First-principles data

Crystal	Space group	Case	Functional	Density of electronic states g(E) within roughly 0.4 eV on either side of the Fermi level [states/eV per atom]
RuV$_{8}$Nb$_{3}$	R3m	substitutional Ta impurity at the Nb site (next to 3 Nb, 1 Ru and 12 V), 16.7% Ta	r2SCAN-L	0.869
Y6As2PTe3	P-1	Se substituting for Te (site 2 of 2), 1 in 9	DFT (PBEsol)	0.338